1. cubic GaIn2NaF6 in Fm-3m, cubic, Pb-for-Ga substitution, sublattice concentration 1/4: DD-RSH-CAM calculated widest gap near the Fermi level 3.434 eV, calculated gap between filled and empty levels 0.000 eV, net spin moment of the cell 1 μB, largest spin moment on one atom 0.101 μB
2. β-K2SO4-type Ba2SiO4, S-for-O substitution (site 2 of 3), sublattice concentration 1/16: HISS calculated widest gap near the Fermi level 6.454 eV, calculated gap between filled and empty levels 6.454 eV
3. orthorhombic InS in Pnnm, orthorhombic, Te-for-In substitution, sublattice concentration 1/16: HSE06 calculated widest gap near the Fermi level 1.360 eV, calculated gap between filled and empty levels 0.000 eV; vs measured: undoped InS (orthorhombic, Pnnm): band gap 1.9 eV
4. double perovskite MgBa2TeO6, W-for-Te substitution, sublattice concentration 1/4: HSE06 calculated widest gap near the Fermi level 4.375 eV, calculated gap between filled and empty levels 4.375 eV
5. tetragonal Zn3Cd3S4Se2 in P-4m2, tetragonal: HSE06 calculated widest gap near the Fermi level 2.174 eV, calculated gap between filled and empty levels 2.174 eV
6. trirutile Ta2ZnO6, Ru-for-Zn substitution, sublattice concentration 1/4: PBEsol (remark: doubtful) calculated widest gap near the Fermi level 1.056 eV; vs measured: undoped Ta2ZnO6 (Pbcn): band gap 4.36 eV
7. rhombohedral CaSiF6 in R-3, rhombohedral: DD-r2SCANH calculated widest gap near the Fermi level 14.53 eV, calculated gap between filled and empty levels 14.53 eV
8. MnCaCl6, nanosheet: HSE06 calculated widest gap near the Fermi level 2.776 eV, calculated gap between filled and empty levels 2.776 eV, largest spin moment on one atom 3.070 μB
9. monoclinic Al4SrO7 in C2/c, monoclinic, Mo-for-Sr substitution, sublattice concentration 1/4: vdW-DF-cx (remark: doubtful) calculated widest gap near the Fermi level 1.830 eV; vs measured: Al4SrO7 (C2/c): optical gap 5.11 eV (powder, doped with 15% Dy3+, combustion synthesis, UV absorption)
10. tetragonal H6PNO4 in I-42d, tetragonal: rSCAN calculated widest gap near the Fermi level 6.258 eV, calculated gap between filled and empty levels 6.258 eV; vs measured: optical gap 6.8 eV (approximate one-photon absorption edge)
11. FeSi2 in Cmce: TASK calculated widest gap near the Fermi level 1.044 eV, calculated gap between filled and empty levels 1.044 eV; vs measured: band gap 0.85 eV (β, direct)
12. YSc2In3N6 in Pmm2, neutral Sc-on-In antisite (site 3 of 3), 24-atom cell: LDA calculated widest gap near the Fermi level 1.078 eV, calculated gap between filled and empty levels 1.078 eV
13. monoclinic FeSeS in P2_1/c, monoclinic: evGW0@r2SCAN calculated widest gap near the Fermi level 1.426 eV, calculated gap between filled and empty levels 1.426 eV
14. cubic ZnS: r2SCAN calculated widest gap near the Fermi level 2.703 eV, calculated gap between filled and empty levels 2.703 eV; vs measured: band gap 3.66 eV (zincblende, 300 K)
15. orthorhombic SnHgRbCs in Amm2, orthorhombic, neutral native Hg interstitial, 32-atom simulation cell: r2SCAN calculated widest gap near the Fermi level 0.521 eV, calculated gap between filled and empty levels 0.521 eV
16. 2H-WS2 in P6_3/mmc, hexagonal: DD-RSH-CAM calculated widest gap near the Fermi level 1.563 eV, calculated gap between filled and empty levels 1.563 eV; vs measured: band gap 1.35 eV (2H, bulk)